Simulation summary

amorphous In-Ga oxide (In:Ga = 1:2), Ga atom (bonded to 5 O at 1.88 to 2.04 Å), defect-free, quenched sample 8 by HSE06 on r²SCAN geometries (remark: such values missed their lab check; a learned potential made the glass) → ⁷¹Ga quadrupolar coupling constant C_Q -27.2 MHz